{"formula": "β-CSi", "case": "P–B complex (P_{Si}–B_{Si}), 3C polytype, charge 0, Cs symmetry, atom: the defect's B, with 4 C as neighbours", "xc": "DFT (r2SCAN)", "highest single-atom vibrational wavenumber with all other atoms frozen [1/cm]": 634, "single-atom vibrational frequency along the axis of intermediate stiffness with all other atoms frozen [1/cm]": 628, "ν̃_E (softest axis, all other atoms fixed) [1/cm]": 575}